cubic Ga4 N3 P1 (P-43m) was studied in WC, where its calculated energy band gap equals 0.00 eV. monoclinic Fe1 Nb1 Te4 (Pm) (biaxial ε_∥ = +3%, (001) plane) was studied in rev-vdW-DF2, where its calculated energy band gap equals 0.00 eV. monoclinic Ge7 Sn5 (C2) was studied in LDA, where its calculated energy band gap equals 0.00 eV. trigonal Au1 Cu1 In1 Sn1 (P3m1) was studied in LDA, where its calculated energy band gap equals 0.00 eV. trigonal ordered PdPtSe0.5S0.5Te (P3m1) was studied in revTPSS, where its calculated energy band gap equals 0.00 eV. trigonal Co3 Cu3 Ni4 (P3m1) (+2% equibiaxial strain in (0001), other strain components zero) was studied in PBEsol, where its calculated energy band gap equals 0.00 eV. Within PBE0@PBE, monoclinic Li4 Nb1 O6 Sb1 (C2) is found to have a calculated energy band gap of 4.33 eV. Within HSE06@PBE, beta-Ge3N4 (P63/m) (-1% uniaxial strain along [0001]) is found to have a calculated energy band gap of 3.32 eV. trigonal lutetium trifluoride (LuF3) (P-3m1) (-1.2% [0001] uniaxial strain) was studied in HSE06@PBE, where its calculated energy band gap equals 9.91 eV. rhombohedral La1 O2 Rb1 (R-3m) (at 10 GPa) was studied in HSE06+D3(BJ), where its calculated energy band gap equals 2.16 eV. Within r2SCAN, tetragonal Cr1 Mo1 O8 Pb2 (I-4m2) (keeping the Ca2CrMoO8 lattice) (remark: doubtful) is found to have a calculated energy band gap of 1.08 eV. trigonal Al1 Ga1 In1 Sb3 (P3m1) (biaxial ε_∥ = +1%, (0001) plane) was studied in PBE0, where its calculated energy band gap equals 0.00 eV. bazirite (barium zirconium silicate) (keeping the BaTiSi3O9 lattice) was studied in HSEsol, where its calculated energy band gap equals 6.54 eV. Within PBEsol, Li2TaNbO6 (R-3) (+0.8% biaxial strain in the (0001) plane) is found to have a calculated energy band gap of 2.80 eV. Within PBEsol, trigonal ordered IrNiSi0.5Ge0.5 (P3m1) (at 2.5 GPa) is found to have a calculated energy band gap of 0.00 eV. Within PBE+D3, orthorhombic sodium trisulfide (Na2S3) (Cmc21) is found to have a calculated energy band gap of 1.17 eV.